At the DFT (LDA) level, rhombohedral KLaTe2 in R-3m shows a hole effective mass m_h* harmonically averaged over directions of 0.466 m_e.
According to DFT-PBEsol, rock-salt BaTe in Fm-3m (+0.75% uniaxial strain along [110]) has a hole effective mass m_h* harmonically averaged over directions of 0.364 m_e, a Hill shear modulus of 17.77 GPa, an aggregate Young's modulus Y (VRH) of 44.95 GPa, a total energy per atom referenced to zero strain of 0.235 meV/atom and an applied uniaxial stress (σ > 0 for tension) of 0.262 GPa.
At the GLLB-SC level, tetragonal ScAlN2 in P-4m2 (+1.5% biaxial strain in the (100) plane) shows a hole effective mass m_h* harmonically averaged over directions of 1.856 m_e.
According to DFT-PBEsol, zinc-blende ZnTe (-0.5% biaxial strain in the (001) plane) has a hole effective mass m_h* harmonically averaged over directions of 0.185 m_e, a Hill shear modulus of 24.18 GPa, an aggregate Young's modulus Y (VRH) of 62.96 GPa, a total energy per atom referenced to zero strain of 0.502 meV/atom and an isotropic Poisson ratio (VRH) of 0.302. Experiment gives unstrained ZnTe (F-43m) a hole mass of 0.6 m_e (300 K), a shear modulus of 23.5 GPa, a Young's modulus of 61.3 GPa (bulk sample, nanoindentation) and a Poisson's ratio of 0.31.
According to DFT-r2SCAN, zinc-blende BP (-4.5% biaxial strain in the (111) plane) has a hole effective mass m_h* harmonically averaged over directions of 0.262 m_e.
At the GLLB-SC level, tetragonal K2HgO2 in I4/mmm (remark: doubtful) shows a hole effective mass m_h* harmonically averaged over directions of 3.249 m_e.
At the revPBE+D3 level, 3C-SiC shows a hole effective mass m_h* harmonically averaged over directions of 0.502 m_e. In the lab, SiC (F-43m) shows a hole mass of 0.45 m_e (3C).
At the DFT-PBEsol level, zinc-blende InP in F-43m (at 6 GPa) shows a hole effective mass m_h* harmonically averaged over directions of 0.160 m_e. In experiments on InP (F-43m) at ambient pressure, the hole mass is 0.64 m_e (density-of-states).
According to DFT-PBEsol, tetragonal SnO2 in I-42d (remark: doubtful) has a hole effective mass m_h* harmonically averaged over directions of 1.945 m_e.
At the DFT-PBE level, trigonal GaBP2 in P3m1 shows a hole effective mass m_h* harmonically averaged over directions of 0.325 m_e.
At the PW91 level, alpha-GeTe in R3m (-2% biaxial strain in the (0001) plane) shows a hole effective mass m_h* harmonically averaged over directions of 0.190 m_e, a total energy per atom referenced to zero strain of 6.469 meV/atom and a mean in-plane normal stress in the tension-positive convention of -1.854 GPa. In experiments on GeTe (R3m), the hole mass is 0.3 m_e (2e+20 carriers per cm³, density-of-states).
At the DFT-PBE level, tetragonal Rb2HgO2 in I4/mmm (on the lattice of Cs2HgO2) (remark: doubtful) shows a hole effective mass m_h* harmonically averaged over directions of 2.925 m_e.
According to DFT (LDA), tetragonal B2PSb in P-4m2 (at 2 GPa) has a hole effective mass m_h* harmonically averaged over directions of 0.243 m_e.
According to DFT-PBEsol, cubic NaSbF6 in Fm-3m (at 3 GPa) (remark: doubtful) has a hole effective mass m_h* harmonically averaged over directions of 4.227 m_e.
At the DFT-PBEsol level, CuRhO2 in R-3m (on the lattice of CuAlO2) (remark: doubtful) shows a hole effective mass m_h* harmonically averaged over directions of 2.096 m_e.
According to DFT-r2SCAN, ScGa2AlN4 in P-4m2 has a hole effective mass m_h* harmonically averaged over directions of 0.897 m_e.